Calculated properties

With DFT-PBEsol, we obtain for ordered CdSe0.5Te0.5 (Cm) ((001) plane strained biaxially by -2%) a first-shell Te bond distance (max.) of 2.794 Å and a strain perpendicular to the (001) plane of 1.702 %. Calculations on ordered Zn0.5Hg0.5Se0.75Te0.25 (Pm) (at a pressure of 6 GPa) with DFT-PBEsol yield a first-shell Te bond distance (max.) of 2.726 Å and a volume change of -10.37 %. Calculations on MoTe2 (P2_1/m) ((001) plane strained biaxially by +1%) with PBE+D3(BJ) yield a first-shell Te bond distance (max.) of 2.817 Å and a strain perpendicular to the (001) plane of -0.991 %. With r2SCAN+D3(BJ), we obtain for WMo3S6Te2 (Imm2) (-1.5% biaxial strain in the (010) plane) a first-shell Te bond distance (max.) of 2.704 Å and a strain perpendicular to the (010) plane of 0.636 %.